clean W(110), MoOCl4 adsorbed on a full inhibitor layer of trimethoxy(propyl)silane (bound by Si(nPr)(OMe)3 → SiC5H13O2* + CH2O* + ½ H2; 2.0 per nm²), less one molecule per cell,, surface cell area 1.48 nm² by optB88-vdW//r2SCAN+rVV10 (remark: not checked against measurements; the reference layer relaxed to a lower form) -> molecular ΔE_ads (negative for binding) -5.88 eV
reaction Co(iPr-amd)2* → Co(CH3CH(CH2)NC(CH3)NCH(CH3)CH3)(iPr-amd)* + H* on Co/Si-terminated CoSi(100), iPr-amd: N,N'-diisopropylacetamidinate by optB88-vdW//rev-vdW-DF2 (remark: the same calculation in rev-vdW-DF2 missed its lab check; the barrier may be too low, as DFT didn't follow the whole path) -> transition-state energy referenced to the vapor-phase reactant -3.81 eV